| compound | symmetry | functional | remark | result |
|---|---|---|---|---|
| Ag4Fe2GaSi | R-3m | SevenNet-l3i5 (machine-learned potential) | without LO-TO splitting | highest zone-center phonon frequency 184 cm⁻¹ |
| Ag3Cu3Sn2 | Pmm2 | DFT-PBE | - | theoretical band gap 0.00 eV |
| ordered ZnS0.5Se0.5 | Amm2 | rev-vdW-DF2 | - | volume 20.0 Å³ per atom |
| PdSi2Zr | P4/mmm | DFT-PBE | - | density of states within about 0.2 eV of the Fermi level 0.466 states/eV per atom; mean Fermi velocity 5.311 10⁵ m/s |